compound & symmetry & method & V/N [Å³/atom] \\
\hline
Au2AgSn & R3m & hybrid DFT (HSE06) & 21.4 \\